Crystal & Symmetry & System & Theory & Remark & Result & lab value \\
\hline
CuY$_{4}$Te$_{3}$ & Cmmm & - & HSE & without scattering by electrons; metallic, and in good metals electrons carry most of the heat; the lattice part leaves out scattering by electrons, so may be too high & lattice thermal conductivity along a at 300 K by the Boltzmann equation in HSE06 8.25 W/(m K); lattice thermal conductivity along b at 300 K by the Boltzmann equation in HSE06 6.38 W/(m K); lattice thermal conductivity along c at 300 K by the Boltzmann equation in HSE06 7.63 W/(m K); mean lattice thermal conductivity with one isotope of each element at 300 K by the Boltzmann equation in HSE06 7.51 W/(m K); lattice thermal conductivity in its best direction at 300 K by the Boltzmann equation in HSE06 8.25 W/(m K) & - \\
BiHg$_{2}$Dy$_{5}$ & I4/mcm & - & r²SCAN & - & density 10.62 g/cm³; energy above competing phases 13 meV/atom; states at Fermi level 0.54 per eV per atom & - \\
Sc$_{3}$AsTe$_{2}$ & R$\bar{3}$m & - & r²SCAN & - & formation energy -1.47 eV/atom & - \\
ScY$_{3}$O$_{6}$ & Ia$\bar{3}$ & - & r²SCAN & - & lattice thermal conductivity in its best direction at 300 K by the Boltzmann equation in r2SCAN 8.89 W/(m K) & - \\
chalcopyrite magnesium germanium arsenide & - & temperature: 300 & Boltzmann equation in the hybrid HSE06 & - & mean lattice thermal conductivity at 300 K by the Boltzmann equation in HSE06 15.75 W/(m K); lattice thermal conductivity in its worst direction at 300 K by the Boltzmann equation in HSE06 15.05 W/(m K); ratio of the best direction's lattice thermal conductivity to the worst's at 300 K by the Boltzmann equation in HSE06 1.14; mean width of the phonons, as a share of their frequency, at 300 K by the Boltzmann equation in HSE06 0.61 %; share of the lattice thermal conductivity that is tunnelling between modes at 300 K by the Boltzmann equation in HSE06 1.02 % & - \\
spinel cadmium gallate & - & - & r²SCAN & - & density 6.57 g/cm³; energy above competing phases -12 meV/atom; cohesive energy 4.45 eV/atom & density = 6.62 g/cm³ (spinel, X-ray density) \\
Y3AlS6 & Cmc21 & (221) surface & r²SCAN & - & surface energy 0.62 J/m2 & - \\
stannite GaZn$_{2}$CuSe$_{4}$ & - & - & r²SCAN & - & lattice thermal conductivity along a at 300 K by the Boltzmann equation in r2SCAN 9.19 W/(m K); lattice thermal conductivity along b at 300 K by the Boltzmann equation in r2SCAN 9.19 W/(m K); lattice thermal conductivity along c at 300 K by the Boltzmann equation in r2SCAN 9.86 W/(m K); free path beyond which half of the heat is carried at 300 K by the Boltzmann equation in r2SCAN 141.4 nm; mean lattice thermal conductivity with one isotope of each element at 300 K by the Boltzmann equation in r2SCAN 9.58 W/(m K); share of the heat-carrying phonons' scattering that is by four-phonon collisions at 300 K by the Boltzmann equation in r2SCAN 13.1 % & - \\
W5Al & Cmmm & - & r²SCAN & - & resistivity times mean free path 16.1 10⁻¹⁶ Ω m²; resistivity times mean free path, along the best axis 12.9 10⁻¹⁶ Ω m²; resistivity times mean free path, along the worst axis 22.7 10⁻¹⁶ Ω m²; spin polarisation of the current, negative for the minority spin 0.00 % & - \\
lanthanum tungsten nitride & R3c & - & r²SCAN & - & formation energy -1.22 eV/atom & - \\
CrZn$_{3}$O$_{6}$ & P$\bar{1}$ & - & r2SCAN+rVV10 & - & theoretical band gap 1.36 eV & - \\
half-Heusler BiCuMg & - & - & r²SCAN & - & shear modulus 34 GPa; Young's modulus 88 GPa & - \\